First-principles data

According to r2SCAN, Pd6Au2CdAg3 [No. 107] has a calculated density of 12.54 g/cm3, a mean NN distance of 2.814 Å, a lattice parameter along the a axis of 4.087 Å, a c lattice constant of 23.28 Å and a mean distance d_avg of the 12 nearest atoms from the Ag site of 2.840 Å. According to MACE-MPA-0 (machine-learned potential), Hf3Ni [No. 123] (remark: without LO-TO splitting) has a highest Γ-point phonon frequency of 116 cm-1. At the PBEsol level, Cd2CuInS4 [No. 121] (on the lattice of Mg2CuInS4) shows a calculated minimum vertical band gap of 0.357 eV. At the HSE06 level, NbCo2Zn [No. 225] (remark: doubtful) shows a lowest q = 0 optical phonon frequency ν_opt (minus sign if imaginary) of 187.2 cm-1. According to LDA, Ca2AgSn [No. 225] has a density of states within about 0.2 eV of the Fermi energy of 0.424 states/eV per atom and a Fermi velocity averaged over the Fermi surface of 5.868 10⁵ m/s. According to SOGGA, Ca2IrH5 [No. 107] has a K0 of 56 GPa. According to PBEsol, ordered InP0.4As0.6 [No. 44] (remark: without LO-TO splitting) has a highest Γ-point phonon frequency of 318 cm-1. According to r2SCAN, HfNb5Au2 [No. 115] has a ΔEf of -0.18 eV/atom.